Computed values

1. GaMn3Cr2 in P-3m1, no. 164, NM calculation: r²SCAN formation energy per atom 0.23 eV/atom
2. tetragonal HfSiS (001)/orthorhombic GeSe (001) junction: r2SCAN+rVV10 (remark: this method failed a lab check: work of separation) ideal work of separation 0.337 J m-2